* B2 P1 Sb1 in Pmc2_1: PET-OMat-S (machine-learned potential) E_f 0.1 eV atom⁻¹
* TaNbS4 (tantalum niobium sulfide) in P-3m1, periodic 1/1 multilayer: r²SCAN (remark: doubtful: it includes the strain energy of another functional's geometry) E_f -1.2 eV atom⁻¹
* LaSc2Si (lanthanum scandium silicide) in Cmcm: PBEsol E_f -0.4 eV atom⁻¹
* platinum digermanide in Pnnm: RPA@r²SCAN E_f -0.3 eV atom⁻¹
* Cs2Au2TeSe in Amm2, 1 + 1 superlattice: HSE06 E_f -0.8 eV atom⁻¹
* CoNi3S4 in P-43m: r²SCAN+rVV10 E_f -0.5 eV atom⁻¹
* intermetallic Ti4ZnRh in P4/mmm, periodic 1/1 multilayer: PBEsol E_f -0.4 eV atom⁻¹
* Pb2CdSnSe4 (lead cadmium tin selenide) in P2/m: MACE-MPA-0 (machine-learned potential) E_f -0.5 eV atom⁻¹